Sc$_{2}$BiSe [No. 166], (10$\bar{1}$0) slab, 5.7 Å thick film by r2SCAN+D3(BJ) (remark: doubtful: it includes the strain energy of another functional's geometry) => E$_{surf}$ 1.20 J/m^2
Mn$_{2}$Al$_{3}$Si$_{2}$ [No. 8], (0 1 0) slab, 6.0 Å thick film by DFT (PBEsol) => E$_{surf}$ 1.94 J/m^2